{"compound": "ordered Hf0.5Zr0.5O2", "space_group": "P-4m2, no. 115", "method": "r2SCAN", "mean atomic volume [Å^3/atom]": 11.1}
{"compound": "Cu2FeOF5", "space_group": "P31, no. 144", "method": "PBE+U", "cell parameter a [Å]": 5.087, "c-axis lattice parameter [Å]": 13.90}
{"compound": "ScBiRu2O6 (scandium bismuth ruthenium oxide)", "space_group": "R3, no. 146", "method": "PBE", "net magnetization [μB per atom]": 0.20}
{"compound": "Al2CS", "space_group": "R3m, no. 160", "system": "-3.6% biaxial strain in the (0001) plane, other dimensions held", "method": "MACE-MPA-0 (machine-learned potential)", "strain-induced change in total energy [meV per atom]": 43.53, "average in-plane normal stress (+ tensile, − compressive) [GPa]": -13.74}